{"compound": "zinc-blende gallium bismide", "system": "neutral Ga on the Bi site, periodic cell with 32 atoms", "method": "DFT-PBE", "remark": "doubtful", "mean density of states in a window of roughly ±0.4 eV centred on EF [states/eV per atom]": 0.236}
{"compound": "PdPt3GeSi3", "space_group": "Pm", "method": "DFT-PBE", "mean density of states in a window of roughly ±0.4 eV centred on EF [states/eV per atom]": 0.254}
{"compound": "HfNbSnS6", "space_group": "P3m1", "method": "optB88-vdW", "mean density of states in a window of roughly ±0.4 eV centred on EF [states/eV per atom]": 0.248}
{"compound": "Si2CGe", "space_group": "P-4m2", "system": "neutral vacancy on the C sublattice, periodic cell with 32 atoms", "method": "DFT-PBE", "mean density of states in a window of roughly ±0.4 eV centred on EF [states/eV per atom]": 0.285}
{"compound": "A15 V3Ge", "space_group": "Pm-3n", "system": "Si substituting for Ge, 1 in 8", "method": "DFT-PBEsol", "remark": "doubtful", "mean density of states in a window of roughly ±0.4 eV centred on EF [states/eV per atom]": 1.140}
{"compound": "Ti3PdSi4", "space_group": "Pm", "method": "DFT-r2SCAN", "mean density of states in a window of roughly ±0.4 eV centred on EF [states/eV per atom]": 0.582}
{"compound": "Ti3NbCo8", "space_group": "P-4m2", "method": "rev-vdW-DF2", "mean density of states in a window of roughly ±0.4 eV centred on EF [states/eV per atom]": 1.407}
{"compound": "Ti2WMoSe4Te3S", "space_group": "Pm", "method": "PBE+D3(BJ)", "mean density of states in a window of roughly ±0.4 eV centred on EF [states/eV per atom]": 0.580}
{"compound": "LaIrSi3", "space_group": "I4mm", "method": "vdW-DF-cx", "mean density of states in a window of roughly ±0.4 eV centred on EF [states/eV per atom]": 0.320}
{"compound": "trisilver arsenate (Ag3AsO4)", "space_group": "P-43n", "system": "neutral O self-interstitial, periodic cell with 32 atoms", "method": "DFT-r2SCAN", "mean density of states in a window of roughly ±0.4 eV centred on EF [states/eV per atom]": 0.379}
{"compound": "ilmenite MnCoO3", "method": "WC", "remark": "not the ground state", "mean density of states in a window of roughly ±0.4 eV centred on EF [states/eV per atom]": 0.588, "spin polarisation near the Fermi level [%]": -66.02, "largest local magnetic moment (spin contribution) [μB]": 2.508}
{"compound": "TiHfCN", "space_group": "P4mm", "method": "r²SCAN+rVV10", "mean density of states in a window of roughly ±0.4 eV centred on EF [states/eV per atom]": 0.255}
{"compound": "Hf2ZrTa3N6", "space_group": "P3m1", "system": "substitutional Nb impurity at the Ta site (site 3 of 3), Nb doping level: 16.7%", "method": "WC", "mean density of states in a window of roughly ±0.4 eV centred on EF [states/eV per atom]": 0.302}
{"compound": "YRh2Si2", "space_group": "I4/mmm", "method": "DFT-r2SCAN", "mean density of states in a window of roughly ±0.4 eV centred on EF [states/eV per atom]": 0.403}
{"compound": "AuBe", "space_group": "P213", "system": "In substituting for Au, 25% In", "method": "DFT-PBEsol", "mean density of states in a window of roughly ±0.4 eV centred on EF [states/eV per atom]": 0.223}
{"compound": "YB2C2", "space_group": "P4/mbm", "system": "substitutional Ta impurity at the Y site, site fraction 1/8", "method": "LAK", "mean density of states in a window of roughly ±0.4 eV centred on EF [states/eV per atom]": 0.147}
{"compound": "MoTa3O8", "space_group": "Cm", "method": "DFT-r2SCAN", "mean density of states in a window of roughly ±0.4 eV centred on EF [states/eV per atom]": 0.162, "spin polarisation near the Fermi level [%]": -53.15, "largest local magnetic moment (spin contribution) [μB]": 1.219}
{"compound": "In2Ga4P3Sb3", "space_group": "Pmm2", "method": "revPBE", "mean density of states in a window of roughly ±0.4 eV centred on EF [states/eV per atom]": 0.045}
{"compound": "SnSb2S2Te2", "space_group": "R-3m", "method": "DFT-PBEsol", "remark": "doubtful: the average over energy may be far from the value at the Fermi level itself, and can even change the other way", "mean density of states in a window of roughly ±0.4 eV centred on EF [states/eV per atom]": 0.337}
{"compound": "Ca4Li7Al", "space_group": "P2/m", "method": "DFT-PBEsol", "mean density of states in a window of roughly ±0.4 eV centred on EF [states/eV per atom]": 0.719}
{"compound": "ZrScAg3Hg3", "space_group": "Pm", "method": "DFT-r2SCAN", "mean density of states in a window of roughly ±0.4 eV centred on EF [states/eV per atom]": 0.570, "E_mix (ref. ZrScHg6 and ZrScAg6, both P-6m2) [meV per atom]": -42.80}
{"compound": "InGaNAs", "space_group": "P3m1", "system": "substitutional S impurity at the As site, S doping level: 25%", "method": "revPBE", "mean density of states in a window of roughly ±0.4 eV centred on EF [states/eV per atom]": 0.234}
{"compound": "PbGeCSi", "space_group": "R3m", "system": "substitutional N impurity at the C site, N doping level: 25%", "method": "DFT-PBE", "mean density of states in a window of roughly ±0.4 eV centred on EF [states/eV per atom]": 0.166}
{"compound": "Pt2Ni3", "space_group": "C2/m", "method": "DFT-PBE", "mean density of states in a window of roughly ±0.4 eV centred on EF [states/eV per atom]": 1.463, "spin polarisation near the Fermi level [%]": -49.96, "largest local magnetic moment (spin contribution) [μB]": 0.740}
{"compound": "TaWS2Se2", "space_group": "P3m1", "system": "V substituting for Ta, 1 in 4", "method": "PBE+D3(BJ)", "mean density of states in a window of roughly ±0.4 eV centred on EF [states/eV per atom]": 0.323, "spin polarisation near the Fermi level [%]": -5.26, "net spin magnetic moment per cell [μB]": 1.881, "largest local magnetic moment (spin contribution) [μB]": 1.005}
{"compound": "L12 PdAu3", "space_group": "Pm-3m", "system": "neutral B interstitial, 32-atom cell", "method": "DFT-PBEsol", "mean density of states in a window of roughly ±0.4 eV centred on EF [states/eV per atom]": 0.312}
{"compound": "Zr2NiAs2", "space_group": "P63/mmc", "system": "substitutional Sc impurity at the Zr site, Sc doping level: 25%", "method": "DFT-PBE", "mean density of states in a window of roughly ±0.4 eV centred on EF [states/eV per atom]": 0.307}
{"compound": "L21 MnFe2Al", "system": "substitutional Mo impurity at the Fe site, site fraction 1/16", "method": "AM05", "remark": "not the ground state; doubtful", "mean density of states in a window of roughly ±0.4 eV centred on EF [states/eV per atom]": 0.979, "spin polarisation near the Fermi level [%]": 65.40, "net spin magnetic moment per cell [μB]": 14.63, "largest local magnetic moment (spin contribution) [μB]": 2.207}
{"compound": "C54 titanium digermanide", "system": "neutral vacancy on the Ti sublattice, periodic cell with 36 atoms", "method": "DFT (LDA)", "mean density of states in a window of roughly ±0.4 eV centred on EF [states/eV per atom]": 0.440}
{"compound": "Hf5ZrN6", "space_group": "P2/m", "system": "neutral vacancy on the Hf sublattice (site 3 of 3), periodic cell with 24 atoms", "method": "vdW-DF2", "mean density of states in a window of roughly ±0.4 eV centred on EF [states/eV per atom]": 0.254}
{"compound": "Fe2Co3MnNi2", "space_group": "Pmmm", "method": "AM05", "mean density of states in a window of roughly ±0.4 eV centred on EF [states/eV per atom]": 1.172, "spin polarisation near the Fermi level [%]": -12.52, "largest local magnetic moment (spin contribution) [μB]": 2.874}
{"compound": "AlB2-type yttrium diboride", "system": "substitutional C impurity at the B site, C doping level: 12.5%", "method": "DFT-PBE", "mean density of states in a window of roughly ±0.4 eV centred on EF [states/eV per atom]": 0.285}